Simulation summary

Hf2V3Rh [R-3m], Y substituting for Hf, 1 in 8 | hybrid DFT (HSE06) (remark: doubtful: it includes the strain energy of another functional's geometry) | substitution energy E_sub: 1.49 eV
Pb3S2Te [P-1], substitutional bromine impurity at the tellurium site (Br(Te)), 1 in 4 | DFT (r2SCAN) | substitution energy E_sub: -0.35 eV